DFT results

| Crystal | Space group | Functional | Result |
|---|---|---|---|
| tetragonal GaPt5Mn | P4/mmm | r2SCAN | electron occupation of the 3d subshell per manganese atom 5.5; band center ε_3d − EF of occupied Mn states -2.75 eV; electron occupation of the 5d subshell per platinum atom 9.0; band center ε_5d − EF of occupied Pt states -3.10 eV; electron occupation of the 4s subshell per gallium atom 1.2; band center ε_4s − EF of occupied Ga states -7.26 eV |
| monoclinic Ti2PdS4 | C2/m | r2SCAN | electron occupation of the 4d subshell per palladium atom 9.0; band center ε_4d − EF of occupied Pd states -2.94 eV; electron occupation of the 3d subshell per titanium atom 2.7; band center ε_3d − EF of occupied Ti states -3.35 eV; electron occupation of the 3p subshell per sulfur atom 4.6; band center ε_3p − EF of occupied S states -4.18 eV |
| Nb5Au2 | I4/mmm | r2SCAN | electron occupation of the 4d subshell per niobium atom 4.2; band center ε_4d − EF of occupied Nb states -1.79 eV; electron occupation of the 5d subshell per gold atom 9.6; band center ε_5d − EF of occupied Au states -5.18 eV |
| RbCeMgBr6 | P-31c | r²SCAN+U | electron occupation of the 4p subshell per rubidium atom 6.0; mean energy of the filled rubidium 4p states measured from the valence band edge -10.31 eV; electron occupation of the 5d subshell per cerium atom 1.6; electron occupation of the 4f subshell per cerium atom 1.2; mean energy of the filled cerium 4f states measured from the valence band edge -0.13 eV; electron occupation of the 4p subshell per bromine atom 5.5 |
| orthorhombic AuCa4Ge3 | Pmm2 | r2SCAN | electron occupation of the 5d subshell per gold atom 9.8; band center ε_5d − EF of occupied Au states -4.64 eV; electron occupation of the 4s subshell per germanium atom 1.6; band center ε_4s − EF of occupied Ge states -8.23 eV; electron occupation of the 4p subshell per germanium atom 3.7; band center ε_4p − EF of occupied Ge states -2.17 eV |
| CaLaNi4Ge4 | P4/mmm | r2SCAN | electron occupation of the 4s subshell per germanium atom 1.5; band center ε_4s − EF of occupied Ge states -9.05 eV; electron occupation of the 4p subshell per germanium atom 3.2; band center ε_4p − EF of occupied Ge states -3.25 eV |
| orthorhombic Tl2NaSbS4 | Pmn2_1 | r²SCAN+rVV10 | electron occupation of the 6s subshell per thallium atom 1.8; mean energy of the filled thallium 6s states measured from the valence band edge -4.07 eV; electron occupation of the 6p subshell per thallium atom 1.0; electron occupation of the 5s subshell per antimony atom 1.3; mean energy of the filled antimony 5s states measured from the valence band edge -10.76 eV; electron occupation of the 5p subshell per antimony atom 2.5 |
| hexagonal Al3Ba10Ge7 | P6_3/mcm | r2SCAN | electron occupation of the 5p subshell per barium atom 6.0; band center ε_5p − EF of occupied Ba states -13.97 eV; electron occupation of the 3p subshell per aluminum atom 2.3; band center ε_3p − EF of occupied Al states -3.25 eV; electron occupation of the 4s subshell per germanium atom 1.6; band center ε_4s − EF of occupied Ge states -7.71 eV |
| orthorhombic RhLa4Si3 | Pmm2 | r2SCAN | electron occupation of the 3p subshell per silicon atom 2.8; band center ε_3p − EF of occupied Si states -2.58 eV |
| La2Rh3Au4 | Fmmm | r2SCAN | electron occupation of the 5d subshell per gold atom 9.6; band center ε_5d − EF of occupied Au states -4.63 eV |
| tetragonal W4LaNa5O16 | I4_1/a | r2SCAN | electron occupation of the 5d subshell per lanthanum atom 1.1; mean energy of the filled lanthanum 5d states measured from the valence band edge -2.70 eV; electron occupation of the 4f subshell per lanthanum atom 0.2; mean energy of the filled lanthanum 4f states measured from the valence band edge -1.64 eV; electron occupation of the 5d subshell per tungsten atom 3.2; mean energy of the filled tungsten 5d states measured from the valence band edge -3.31 eV |
| tetragonal Co3Fe | I4/mmm | r2SCAN | electron occupation of the 3d subshell per iron atom 6.7; band center ε_3d − EF of occupied Fe states -2.98 eV; electron occupation of the 3d subshell per cobalt atom 7.8; band center ε_3d − EF of occupied Co states -2.75 eV |
| rhombohedral MgGe3Br8 | R-3m | r²SCAN+rVV10 | electron occupation of the 4s subshell per germanium atom 2.0; mean energy of the filled germanium 4s states measured from the valence band edge -6.08 eV; electron occupation of the 4p subshell per germanium atom 1.6; electron occupation of the 4p subshell per bromine atom 5.4; mean energy of the filled bromine 4p states measured from the valence band edge -2.42 eV |
| tetragonal Sn3Au4AgCa2 | P-4m2 | r2SCAN | electron occupation of the 5p subshell per tin atom 3.3; band center ε_5p − EF of occupied Sn states -3.07 eV |
| tetragonal IrBa2NSe | P4/mmm | r²SCAN+rVV10 | electron occupation of the 5p subshell per barium atom 6.0; band center ε_5p − EF of occupied Ba states -13.30 eV; electron occupation of the 5d subshell per iridium atom 7.7; band center ε_5d − EF of occupied Ir states -2.40 eV; electron occupation of the 2p subshell per nitrogen atom 4.2; band center ε_2p − EF of occupied N states -4.60 eV |
| cubic SnZnRuNi | F-43m | r2SCAN | electron occupation of the 5s subshell per tin atom 1.3; band center ε_5s − EF of occupied Sn states -8.99 eV; electron occupation of the 5p subshell per tin atom 3.0; band center ε_5p − EF of occupied Sn states -4.61 eV |